crystal, symmetry, system, theory, result, expt.
Co2Ni2Cu, "R-3m, #166", -3% biaxial strain in the (0001) plane, GGA-PBEsol, a 2.379 angstrom; lattice constant c 30.96 angstrom; crystallographic density Dx 9.808 g/cm^3; average nearest-neighbour interatomic distance 2.379 angstrom; shortest Ni nearest-neighbour distance 2.379 angstrom; longest Ni bond length in the first coordination shell 2.476 angstrom, -
VFeO3, "R-3, #148", -, PBE+U, a 5.120 angstrom; lattice constant c 13.97 angstrom, "a = 5.026, c = 13.735 Å (ilmenite)"
MgZnO2, "P-4m2, #115", -0.8% biaxial strain in the (110) plane, GGA-PBE, a 3.283 angstrom; lattice constant c 4.527 angstrom; crystallographic density Dx 4.143 g/cm^3; average nearest-neighbour interatomic distance 1.989 angstrom; shortest Zn nearest-neighbour distance 2.004 angstrom; longest Zn bond length in the first coordination shell 2.004 angstrom, -
WTiO4, "Cmmm, #65", -, GGA-PBE, a 6.686 angstrom; unit-cell parameter b 6.925 angstrom; lattice constant c 2.875 angstrom; crystallographic density Dx 7.377 g/cm^3; average nearest-neighbour interatomic distance 1.992 angstrom, -